With DFT (r2SCAN), we obtain for ordered Zn₀.₅Cd₀.₅N₆ [#1] (remark: doubtful: the cell and its end members may not have kept one structure) a mixing enthalpy with respect to C2 ZnN₆ and C2 CdN₆ of 6.097 meV/atom.